Formula & Space group & Functional & Result \\
\hline
NiCu2Al & P4/mmm & r2SCAN+rVV10 & calculated energy band gap 0.0 eV \\
Sc2HfRu3Si3 & Amm2 & PET-MAD-S 1.6 (machine-learned potential) & shear modulus (VRH average) 100.6 GPa; VRH Young's modulus 250.3 GPa; ν (Hill average) 0.244; polycrystalline longitudinal elastic wave velocity vl 6.152 km s⁻¹; transverse sound velocity vt of the polycrystalline aggregate 3.580 km s⁻¹; Debye temperature (elastic) 475.1 K \\